Calculated properties

compound, space group, case, theory, result
Ga4CuPd3La2, P-4m2, "-2.4% uniaxial deformation along [100], cell otherwise fixed", r²SCAN, mean distance to the nearest neighbour 2.643 Å; shortest distance from Cu to its first shell of neighbours 2.474 Å; longest distance from Cu to its first shell of neighbours 2.510 Å
Ga5InPd4, Cm, [010]–[100] shear strain: +6.75%, r²SCAN, mean distance to the nearest neighbour 2.563 Å; shortest distance from Ga to its first shell of neighbours 2.522 Å; longest distance from Ga to its first shell of neighbours 3.172 Å
SnCd3Pb2S6, P3m1, with the lattice vectors of Pb2Cd3SnSe6, r²SCAN, mean distance to the nearest neighbour 2.744 Å; mean distance from the S site to its 6 nearest neighbours 2.975 Å
PbHgF6, R-3, with the lattice vectors of HgCrF6, r²SCAN, mean distance to the nearest neighbour 2.084 Å; mean distance from the Pb site to its 6 nearest neighbours 2.060 Å
AlRu2Ti3, P4/mmm, with the lattice vectors of Ti3Cu2Al, r²SCAN, mean distance to the nearest neighbour 2.648 Å; mean distance from the Ru site to its 12 nearest neighbours 2.684 Å
WUN4, P4/mmm, +1.5% biaxial (001) strain at constant perpendicular cell length, r²SCAN, mean distance to the nearest neighbour 2.197 Å; shortest distance from N to its first shell of neighbours 2.185 Å; longest distance from N to its first shell of neighbours 2.661 Å
AlNi12Si3, P4/mmm, "+4.5% uniaxial deformation along [001], cell otherwise fixed", r²SCAN, mean distance to the nearest neighbour 2.460 Å; shortest distance from Al to its first shell of neighbours 2.460 Å; longest distance from Al to its first shell of neighbours 2.571 Å
Ni2CoPt2Fe2, C2/m, with the lattice vectors of Fe2Pt2PdNi2, GGA-PBEsol, mean distance to the nearest neighbour 2.559 Å; mean distance from the Co site to its 12 nearest neighbours 2.603 Å
Mn2BaF6, P-31m, with the lattice vectors of PbMn2F6, HSE, mean distance to the nearest neighbour 2.152 Å; mean distance from the Ba site to its 6 nearest neighbours 2.558 Å
AlGa2In4P7, R3m, "+1% uniaxial deformation along [1-100], cell otherwise fixed", r²SCAN, mean distance to the nearest neighbour 2.434 Å; shortest distance from P to its first shell of neighbours 2.357 Å; longest distance from P to its first shell of neighbours 2.566 Å
BClBrI, P21/m, +1% biaxial (010) strain at constant perpendicular cell length, HSE06+D3, mean distance to the nearest neighbour 1.867 Å; shortest distance from Cl to its first shell of neighbours 1.728 Å; longest distance from Cl to its first shell of neighbours 1.728 Å
TiSi, Cmmm, "+1.5% uniaxial deformation along [001], cell otherwise fixed", r²SCAN, mean distance to the nearest neighbour 2.659 Å; shortest distance from Si to its first shell of neighbours 2.659 Å; longest distance from Si to its first shell of neighbours 2.828 Å
Bi2Sr3O8, R-3m, with the lattice vectors of Sr3V2O8, HSE, mean distance to the nearest neighbour 2.018 Å; mean distance from the Bi site to its 4 nearest neighbours 1.924 Å
epsilon1-Cu3Ge, Pmmn, +2% biaxial (001) strain at constant perpendicular cell length, r²SCAN, mean distance to the nearest neighbour 2.590 Å; shortest distance from Cu to its first shell of neighbours 2.580 Å; longest distance from Cu to its first shell of neighbours 2.688 Å
GaBiSn2Se2S3, Cm, with the lattice vectors of Sn2BiSbSe2S3, GGA-PBEsol, mean distance to the nearest neighbour 2.501 Å; mean distance from the Ga site to its 6 nearest neighbours 2.735 Å
SeO2, P212121, [100]–[001] shear strain: +1.2%, HSE06+D3, mean distance to the nearest neighbour 1.669 Å; shortest distance from O to its first shell of neighbours 1.614 Å; longest distance from O to its first shell of neighbours 1.842 Å
Ti3S4Se2, P3m1, with the lattice vectors of W3S4Se2, r2SCAN+D3(BJ), mean distance to the nearest neighbour 2.434 Å; mean distance from the Ti site to its 6 nearest neighbours 2.434 Å
Mo2WPd3AlGe2, Pm, on the lattice of Mo2WCo3AlGe2, r²SCAN, mean distance to the nearest neighbour 2.402 Å; mean distance from the Pd site to its first shell of neighbours 2.614 Å
Co3BSn, Pm-3m, [001]–[110] shear strain: +2.25%, r²SCAN, mean distance to the nearest neighbour 2.070 Å; shortest distance from B to its first shell of neighbours 1.915 Å; longest distance from B to its first shell of neighbours 1.916 Å
Hf2S2TeSe, Imm2, with the lattice vectors of Re2S2TeSe, r²SCAN, mean distance to the nearest neighbour 2.525 Å; mean distance from the Hf site to its first shell of neighbours 2.749 Å
Fe2SrBaO6, P4/mmm, 120° spiral spin structure, GGA-PBEsol, mean distance to the nearest neighbour 2.072 Å
HfTiS3Se, Pm, on the lattice of HfZrS3Se, r2SCAN+D3(BJ), mean distance to the nearest neighbour 2.506 Å; mean distance from the Ti site to its 6 nearest neighbours 2.499 Å
MnCo3Ga2, P-3m1, "+2.4% uniaxial strain along [1-100], other dimensions held", r²SCAN, mean distance to the nearest neighbour 2.435 Å; shortest distance from Co to its first shell of neighbours 2.406 Å; longest distance from Co to its first shell of neighbours 2.891 Å
ZnMgPb2Se4, Pmmm, with the lattice vectors of Pb2CdZnSe4, r²SCAN, mean distance to the nearest neighbour 2.926 Å; mean distance from the Mg site to its 6 nearest neighbours 2.956 Å